First-principles data

[RPBE//rev-vdW-DF2] decomposition of surface-bound SiHCl to SiCl* and H* on Ru/Si-terminated CsCl-type RuSi (110): forward barrier E_a,fwd, referenced to the adsorbed reactant = 0.37 eV
[RPBE//rev-vdW-DF2] SiH₂Br* → SiH₂* + Br* on the Si-terminated C54-TiSi₂(111) surface: forward barrier E_a,fwd, referenced to the adsorbed reactant = 0.06 eV
[rev-vdW-DF2] decomposition of surface-bound RuOF to surface-bound RuO and F on Ru(0001) with 7.9 coadsorbed O atoms per nm², supercell area of 1.02 nm² (remark: this method missed its lab check on clean surfaces' barriers; the barrier may be too high, as the path starts above the reactants' lowest state): forward barrier E_a,fwd, referenced to the adsorbed reactant = 1.28 eV, reverse activation barrier from the separately adsorbed products = 0.26 eV, change in transition-state energy from the clean surface, with both energies relative to the gas = 1.63 eV
[rev-vdW-DF2] Ir(CH₃C(CH₂)CH₃)F₅* → IrF₅* + CH₃C(CH₂)CH₃* on the Al/Ir-terminated IrAl(110) surface (remark: this method missed its lab check; the path may rise further; only an estimate, as no saddle converged): forward barrier E_a,fwd, referenced to the adsorbed reactant = 0.23 eV
[rev-vdW-DF2] CH₃CH(CH₃)NH₂* → CH₃CH(CH₃)NH* + H* on the Si-terminated CoSi₂(111) surface (remark: this method missed its lab check): forward barrier E_a,fwd, referenced to the adsorbed reactant = 0.91 eV, TS energy vs. gas-phase reactant = -0.34 eV
[r²SCAN+rVV10//rev-vdW-DF2] the reaction CH2CHCHNC* → CH2CHCH* + CN* on Ni-terminated δ-Ni2Si(100) (axes b < a < c) (remark: the same calculation in rev-vdW-DF2 missed its lab check): forward barrier E_a,fwd, referenced to the adsorbed reactant = 0.98 eV
[rev-vdW-DF2] surface reaction Mo(PF₃)₄_ads → Mo(PF₃)₃_ads + PF₃_ads over Mo(110) (remark: this method missed its lab check; an earlier saddle may be higher): forward barrier E_a,fwd, referenced to the adsorbed reactant = 0.36 eV
[rev-vdW-DF2] elementary step CH₃CHCH* + * → CH₃CCH* + H* on tetragonal MoSi₂(112) with Si termination (remark: this method missed its lab check; the surface itself rearranges; the saddle is mainly another motion than the bond's breaking): forward barrier E_a,fwd, referenced to the adsorbed reactant = 1.40 eV
[r²SCAN+rVV10//rev-vdW-DF2] scission of surface-bound CC(CF₃)O into surface-bound CF₃CO and a carbon adatom on Ir(111) (remark: the same calculation in rev-vdW-DF2 missed its lab check): forward barrier E_a,fwd, referenced to the adsorbed reactant = 0.62 eV
[RPBE//rev-vdW-DF2] SiHCl₃(a) → SiCl₃(a) + H(a) on the Rh(211) facet (remark: it probably has a faster way to split; further bonds break past the saddle; the reactant is unbound in this method, so this means little): forward barrier E_a,fwd, referenced to the adsorbed reactant = 0.27 eV
[r²SCAN+rVV10//rev-vdW-DF2] reaction MoCp2* → Mo(Cp)* + (Cp)* on Mo/N-terminated β-Mo2N(001) (remark: the same calculation in rev-vdW-DF2 missed its lab check): forward barrier E_a,fwd, referenced to the adsorbed reactant = 0.58 eV
[RPBE//rev-vdW-DF2] elementary step SiH₃I* + * → SiH₂I* + H* on tetragonal WSi₂(112) with Si termination (remark: DFT didn't follow the whole path; the reactant is unbound in this method, so this means little): forward barrier E_a,fwd, referenced to the adsorbed reactant = 0.33 eV